{"compound": "LaAuO2", "space_group": "R-3m", "method": "r²SCANh", "electronic permittivity": 4.51, "lowest optical vibration at Γ [cm⁻¹]": 84, "highest vibration at Γ, with the longitudinal shift [cm⁻¹]": 656}